We ran r2SCAN with HSE06 band edges on N_C in o-MgB12C2 (at the chemical potential limit most favorable to the defect) and found that its formation energy (E_F = E_g/2) is 2.00 eV.

When the (100) facet of GeSiS3 (space group P2_1/c, no. 14) (outermost layer S, subsurface Si, from the bulk band edges) is calculated with r2SCAN+rVV10, the electron affinity is 3.75 eV.

When O_F in Ag2TiF6 (space group P4_2/mnm, no. 136) (Wyckoff 8j, (x, y, z) = (0.32, 0.32, 0.37), defect E_f minimized over growth conditions) is calculated with r2SCAN with HSE06 band edges (remark: further charges may be stable), the formation energy in the 0 charge state with the Fermi level at the valence band maximum is 0.97 eV and the formation energy in the -1 charge state with the Fermi level at the valence band maximum is 2.89 eV.

We ran DFT (r2SCAN) on the (10-12) surface of EuCuAs (space group P63/mmc) (ending in CuAs over 2 Eu) and found that its E_surf is 0.91 J/m^2.

We ran DFT (r2SCAN) on the (010) facet of CaGaO(BO3) (space group Ccc2, no. 37) (outermost layer O, subsurface Ca) and found that its out-of-plane displacement of outer oxygen atoms (positive away from the slab centre) is -0.13 angstrom.

When CrAsTe4 (space group P2/m) is calculated with r2SCAN+rVV10, the magnetization M is 0.00 μB/atom.

We ran r2SCAN with HSE06 band edges on Ge_Ta in Ta3N5 (space group Cmcm, no. 63) (8f site at (0, 0.13, 0.56)) and found that its N_unpaired (q = +3) is 0.00, its N_unpaired (q = +2) is 1, its N_unpaired (q = +1) is 0.00 and its N_unpaired (q = -1) is 0.00.

When O_N in ScWN3 (space group P2_1/m, no. 11) (Wyckoff 2e, x = 0.21, y = 0.25, z = 0.61) is calculated with r2SCAN with HSE06 band edges, the ZPL (h⁺ capture at q = 0) is 2.17 eV, the reorganisation energy λ for hole capture by a centre of charge 0 is 0.35 eV, the avg. phonon energy (h⁺ capture at q = 0) is 82 meV, the lower bound on the HR factor for hole capture at charge 0 is 4.3, the classical hole capture barrier (q = 0) is 2.38 eV and the PL band maximum ħω_max for radiative capture of a VBM hole in charge state 0 is 1.82 eV.